1. zinc selenite (Pnma, no. 62), point defect F$_{\mathrm{O}}$, defect on 8d at 0.19, 0.08, 0.37, under the growth conditions where it forms most easily: r2SCAN with HSE06 band edges defect formation energy E^f for a mid-gap Fermi level 1.69 eV
2. AgZnInTe$_3$ (Cm, no. 8), point defect V$_{\mathrm{Te}}$, 2a site, fractional coordinates 0.49, 0, 0.25, growth limit where the defect forms most readily: r2SCAN+rVV10 with HSE06 band edges (remark: further charges may be stable) defect formation energy E^f for a mid-gap Fermi level 1.96 eV
3. yttrium pentaphosphide (P2$_1$/m, no. 11), point defect N$_{\mathrm{P}}$, lattice site 2e (0.28, 0.25, 0.89), growth environment where the defect forms most readily: r2SCAN with HSE06 band edges defect formation energy E^f for a mid-gap Fermi level 1.58 eV
4. Ca6Bi2AsP (P21/c), C on As's site, in the growth that favours it most: r2SCAN+rVV10 with HSE06 band edges defect formation energy E^f for a mid-gap Fermi level 2.50 eV